DFT results

## Hf6CNO (P312, trigonal)
DFT-PBEsol results
polycrystalline P-wave velocity: 4.861 km s⁻¹
transverse elastic wave velocity in the polycrystal: 2.748 km s⁻¹
Debye temperature from elastic constants: 367.3 K